Simulation summary

Sc3IrRhGa in I4/mmm was studied in DFT-r2SCAN, where its cell volume per atom equals 17.4 Å3/atom.
Ru2GeSi in P21 was studied in vdW-DF, where its cell volume per atom equals 14.8 Å3/atom.
Within DFT-HSE06, InGaP2 in P3m1 (-3% biaxial strain in the (0001) plane) is found to have a cell volume per atom of 21.9 Å3/atom.
Within WC, CuWS4 in P2/c (at 4 GPa) is found to have a cell volume per atom of 16.1 Å3/atom.